Calculated properties

compound; symmetry; system; functional; remark; result; expt.
CSi7; R3; -; DFT (PBE); -; volume 15.9 Å^3/atom; -
L12 Ni3Pt; -; -; r2SCAN meta-GGA; -; "average DOS within approximately ±0.2 eV of the Fermi level 1.249 states/eV per atom; spin polarization ratio near the Fermi energy -76.82 %; maximum spin magnetic moment on a single atom 0.826 Bohr magnetons"; -
14H-carborundum; -; -2.4% (0001) biaxial strain; HSE06@PBE; -; calculated direct band gap 3.951 eV; unstrained SiC (3C, F-43m): smallest direct gap = 6.0 eV (298 K)
Bi1 O6 Pb2 Sc1; Pmm2, #25; -; r2SCAN meta-GGA; -; "density 8.704 g/cm3; avg. NN distance rNN 2.124 Å; cell length a 4.152 Å; b-axis lattice constant 8.289 Å; c lattice constant 4.236 Å; average nearest-neighbor distance at the 5-coordinate Bi site 2.075 Å"; -
B1 In1 Li3; Pm-3m, #221; cell parameters taken from Sc3BIn; MACE-MPA-0 (machine-learned potential); -; "longitudinal sound velocity vl (polycrystalline) 2.907 km/s; polycrystalline shear wave velocity 1.722 km/s; Debye characteristic temperature from elastic data 208.8 K"; -
Al1 B2 N4 Sc1; P-6m2, #187; -; MACE-MPA-0 (machine-learned potential); doubtful: it includes the strain energy of another functional's geometry; formation energy per atom -0.16 eV atom⁻¹; -
MgCoO2; R-3m; at 8 GPa; PW91; -; calculated bandgap energy 0.00 eV; -
Bi1 Sb3 Se1 Te5; Imm2, #44; +0.75% (001) biaxial strain; DFT (PBEsol); -; "average DOS within approximately ±0.2 eV of the Fermi level 0.583 states/eV per atom; energy relative to the unstrained structure 0.851 meV atom⁻¹; average of the two in-plane principal stresses (tension taken as positive) 0.566 GPa"; -
In3GaAlSb5; Cm; -; DFT (PBE); -; formation energy per atom -0.13 eV atom⁻¹; -
C1 N1 Nb1 Ta1; P-6, #174; -; r2SCAN meta-GGA; doubtful: it includes the strain energy of another functional's geometry; formation energy per atom -0.85 eV atom⁻¹; -
cuprite dicopper oxide; -; -; DFT (PBEsol); -; "density 6.316 g/cm3; avg. NN distance rNN 1.828 Å; cell length a 4.222 Å; average nearest-neighbor distance at the 2-coordinate Cu site 1.828 Å"; density = 6.1 g/cm³, a = 4.268 Å (cuprite)
Sb2 Sn2 Te5; R3m, #160; +2% biaxial strain parallel to (0001), zero out-of-plane strain; DFT-LDA; -; "energy relative to the unstrained structure 7.249 meV atom⁻¹; average of the two in-plane principal stresses (tension taken as positive) 1.754 GPa"; -